Simulation summary

- hexagonal WSTe (#186), P3m1 order with 40% unlike pairs: HSE06 hybrid DFT (remark: doubtful: it includes the strain energy of another functional's geometry) relative energy vs. the P3̄m1 ordering with 10% heteroatomic pairs -14.93 meV/atom